According to r²SCAN, Ga2AlInP4 (Pm) (remark: doubtful: it includes the strain energy of another functional's geometry) has a mixing enthalpy with respect to Pm GaAlP2 and Pm GaInP2 of 10.44 meV/atom.